First-principles data

compound  symmetry  functional  formation energy [eV per atom]
YRu<sub>3</sub>P<sub>4</sub>  P2<sub>1</sub>/m  r2SCAN+rVV10  -0.73
Mo<sub>3</sub>Cr  Pm-3n  DFT-r2SCAN  0.17
CsAgS  P4/nmm  DFT-r2SCAN  -0.74
FeGaB  P-6m2  DFT-r2SCAN  -0.11